DFT results

Within r²SCAN+U, BaCo(PO4)2 (R-3) (at 300 K) is found to have a median velocity of phonons carrying heat along the worst-conducting direction of 2.2 km s⁻¹ and a median phonon lifetime (heat-carrying modes, minimum-κ direction) of 18 ps.

MnCr2S4 (C2/m) (at 300 K) was studied in DFT-r2SCAN, where its median velocity of phonons carrying heat along the worst-conducting direction equals 2.2 km s⁻¹ and its median phonon lifetime (heat-carrying modes, minimum-κ direction) equals 12 ps.

CaTa2O6 (C2/m) (at 600 K) was studied in DFT-r2SCAN, where its median speed of heat-carrying phonons along the highest-κ direction equals 2.3 km s⁻¹ and its median relaxation time of heat-carrying phonons along the highest-κ direction equals 3.7 ps.

Ba₂Bi₂O₂Te₃ (C2/m) (T = 300 K) was studied in r²SCAN+rVV10, where its median velocity of phonons carrying heat along the worst-conducting direction equals 0.99 km s⁻¹ and its median phonon lifetime (heat-carrying modes, minimum-κ direction) equals 16 ps.